Q: What does transition-state theory on optB88-vdW//r2SCAN+rVV10 give for the reaction EtOH → OEt* + H* (by O-H scission; EtOH = ethanol) on amorphous Ta$_{2}$O$_{5}$ with 4.7 OH/nm² (1.27 nm² cell, gas at 10 Pa) (remark: r2SCAN+rVV10 missed its lab check on sticking probabilities; a lower path may exist; one patch of a glass that a learned potential made; the slab has a lower form; with estimated vibrations)?
A: The log10 of the first-order rate constant for reaction of the adsorbed species, in s⁻¹, at 250 °C is 6.4.

Task: estimate the transition-state theory on rev-vdW-DF2//r2SCAN+rVV10 result for the reaction O-H* + Ru(tmm)(CO)3 → O-Ru(CO)3(tmm·H)* (Ru(tmm)(CO)3 = tricarbonyl(trimethylenemethane)ruthenium) at a full inhibitor layer of butyltrihydroxysilane (bound by Si(nBu)(OH)3 → SiC4H11O3* + H*; 2.8 per nm²) on methylated amorphous SiO2 (a model of SiOCH), with 2.8 Si-CH3 and 1.4 OH per nm² (1.45 nm² cell, gas at 10 Pa) (remark: not checked against measurements; from a constrained structure, not a true saddle; one patch of a glass that a learned potential made; the slab may have a lower form; the true top may be higher; with estimated vibrations).
Answer: log10 of the first-order rate constant for reaction of the adsorbed species, in s⁻¹, at 250 °C -9.5

Q: What does transition-state theory on optB88-vdW//r2SCAN+rVV10 give for the reaction [CH3O3S]* + HfCp(NMe2)3 → NMe2* + [CH3O3S]Hf(C5H5)(NMe2)2* (HfCp(NMe2)3 = (cyclopentadienyl)tris(dimethylamido)hafnium) at a full inhibitor layer of methanesulfonic acid (bound by MeSO3H → CH3SO3* + ½ H2; 5.7 per nm²), less one molecule per cell, on Ru (0001), bare (1.57 nm² cell, gas at 10 Pa) (remark: not checked against measurements; from a constrained structure, not a true saddle; with estimated vibrations)?
A: The log10 of the first-order rate constant for reaction of the adsorbed species, in s⁻¹, at 250 °C is -18.6.

Q: What does transition-state theory on rev-vdW-DF2//r2SCAN+rVV10 give for the reaction [C2H3O2]* + HfCp(NMe2)3 → NMe2* + [C2H3O2]Hf(C5H5)(NMe2)2* (HfCp(NMe2)3 = (cyclopentadienyl)tris(dimethylamido)hafnium) at a full inhibitor layer of acetic acid (bound by AcOH → C2H3O2* + ½ H2; 6.7 per nm²) on bare Cu(111) (1.48 nm² cell, gas at 10 Pa) (remark: not checked against measurements; a surface atom is drawn up, over an unknown barrier; from a constrained structure, not a true saddle; with estimated vibrations)?
A: The log10 of the first-order rate constant for reaction of the adsorbed species, in s⁻¹, at 250 °C is -11.7.

Task: estimate the transition-state theory on ωB97M-V//r2SCAN+rVV10 result for the reaction N-H* + Mo(cht)(CO)3 → N-Mo(CO)3(cht·H)* (Mo(cht)(CO)3 = tricarbonyl(cycloheptatriene)molybdenum) on amorphous Si$_{3}$N$_{4}$ with 4.3×10¹⁴ cm⁻² NH$_{2}$ and 4.3×10¹⁴ cm⁻² NH (1.16 nm² cell, gas at 10 Pa) (remark: r2SCAN+rVV10 missed its lab check on sticking probabilities; a higher saddle may lie on the way; a lower path may exist; its edge-sharing tetrahedra may be unusually reactive; one patch of a glass that a learned potential made; the slab has a lower form; with estimated vibrations).
Answer: log10 of the first-order rate constant for reaction of the adsorbed species, in s⁻¹, at 250 °C -6.0

Task: estimate the transition-state theory on rev-vdW-DF2//r2SCAN+rVV10 result for the reaction O-[C4H12NSi]* + MoCl5 → O-MoCl4* + [C4H12NSi]Cl at a full inhibitor layer of bis(dimethylamino)dimethylsilane (bound by SiMe2(NMe2)2 + H* → SiC4H12N* + C2H7N; 1.8 per nm²) on amorphous Al$_{2}$O$_{3}$ with 7.2 OH/nm² (1.11 nm² cell, gas at 10 Pa) (remark: not checked against measurements; an unconfirmed saddle; one patch of a glass that a learned potential made; other bonds change too; the slab has a lower form; with estimated vibrations).
Answer: log10 of the first-order rate constant for reaction of the adsorbed species, in s⁻¹, at 400 °C 1.9

Q: What does transition-state theory on rev-vdW-DF2//r2SCAN+rVV10 give for the reaction HfCl4 → HfCl3* + Cl* at a full inhibitor layer of benzenethiol (bound by PhSH + OH* → C6H5S* + H2O; 4.2 per nm²), less one molecule per cell, on amorphous HfO$_{2}$ with 6.7 OH/nm² (1.19 nm² cell, gas at 10 Pa) (remark: not checked against measurements; one patch of a glass that a learned potential made; the top may be a constrained point on the way into the layer; with estimated vibrations)?
A: The log10 of the first-order rate constant for reaction of the adsorbed species, in s⁻¹, at 250 °C is 4.9.

Task: estimate the transition-state theory on optB88-vdW//r2SCAN+rVV10 result for the reaction [C6H4N3]H* + HfCl4 → [C6H4N3]HfCl3* + HCl at a full inhibitor layer of benzotriazole (bound by benzotriazole → C6H5N3*; 2.0 per nm²) on bare W(110) (1.48 nm² cell, gas at 10 Pa) (remark: not checked against measurements; an unconfirmed saddle; with estimated vibrations).
Answer: log10 of the first-order rate constant for reaction of the adsorbed species, in s⁻¹, at 250 °C -2.2

Task: estimate the transition-state theory on HSE06-D3(BJ)//r2SCAN+rVV10 result for the reaction Ge-H* + SiMe3(NMe2) → Ge-NMe2* + SiHMe3 (SiMe3(NMe2) = (dimethylamino)trimethylsilane) on 2×1-reconstructed Ge(100) with both atoms of each dimer terminated by one H apiece (1.28 nm² cell, gas at 10 Pa) (remark: r2SCAN+rVV10 missed its lab check on sticking probabilities; with estimated vibrations).
Answer: log10 of the first-order rate constant for reaction of the adsorbed species, in s⁻¹, at 250 °C -5.1

Q: What does transition-state theory on rev-vdW-DF2//r2SCAN+rVV10 give for the reaction O-H* + Hf(NMe2)4 → O-Hf(NMe2)3* + HNMe2 (with further changes of bonds; Hf(NMe2)4 = tetrakis(dimethylamido)hafnium) on amorphous WO$_{3}$, OH coverage 4.1 nm⁻² (native WOx model) (1.46 nm² cell, gas at 10 Pa) (remark: this method missed its lab check on sticking probabilities; an upper limit; from a constrained structure, not a true saddle; one patch of a glass that a learned potential made; with estimated vibrations)?
A: The log10 of the first-order rate constant for reaction of the adsorbed species, in s⁻¹, at 250 °C is 5.6.

Q: What does transition-state theory on optB88-vdW//r2SCAN+rVV10 give for the reaction Hf(NMe2)4 → Hf(NMe2)3* + NMe2* (Hf(NMe2)4 = tetrakis(dimethylamido)hafnium) at a full inhibitor layer of (dimethylamino)trimethylsilane (bound by SiMe3(NMe2) → SiC5H14N* + ½ H2; 2.0 per nm²), less one molecule per cell, on Co (0001), bare (1.47 nm² cell, gas at 10 Pa) (remark: not checked against measurements; an unconfirmed saddle; the inhibitors move aside, over an unknown barrier; with estimated vibrations)?
A: The log10 of the first-order rate constant for reaction of the adsorbed species, in s⁻¹, at 250 °C is 11.1, the decadic logarithm of the reverse reaction rate constant, k in s⁻¹, at 250 °C is 9.5 and the log10 of the site-normalized forward reaction rate in s⁻¹ at 250 °C, treating the reaction as irreversible is 4.1.

Task: estimate the transition-state theory on ωB97M-V//r2SCAN+rVV10 result for the reaction O-H* + HfCp(NMe2)3 → O-Hf(NMe2)3* + CpH (HfCp(NMe2)3 = (cyclopentadienyl)tris(dimethylamido)hafnium) on hydroxylated monoclinic ZrO2(-111), with 4.5 bridging OH per nm² (1.33 nm² cell, gas at 10 Pa) (remark: r2SCAN+rVV10 missed its lab check on sticking probabilities; a lower, reacted state exists; includes a rearrangement of the surface; other bonds change too; with estimated vibrations).
Answer: log10 of the first-order rate constant for reaction of the adsorbed species, in s⁻¹, at 250 °C 6.9